First-principles data

Calculations on a silicon atom occupying a germanium lattice site in half-Heusler TiPtGe in F4̄3m (defect formation energy minimized over growth conditions) with r²SCAN with HSE06 band edges yield a formation energy for EF in the middle of the band gap of 0.01 eV.

Calculations on the selenium vacancy in kesterite Ag₂ZnSiSe₄ (defect formation energy minimized over growth conditions) with r²SCAN with HSE06 band edges yield a formation energy for EF in the middle of the band gap of 1.81 eV.

Calculations on a nitrogen atom occupying a selenium lattice site in Si₂SeS₃ in Cm (defect formation energy minimized over growth conditions) with r²SCAN+rVV10 with HSE06 band edges yield a formation energy for EF in the middle of the band gap of 2.35 eV.

Calculations on Hf on Nb's site in K3NbSe4 in Pnma (in the growth that favours it most) with r²SCAN+rVV10 with HSE06 band edges (remark: further charges may be stable) yield a formation energy for EF in the middle of the band gap of 0.24 eV.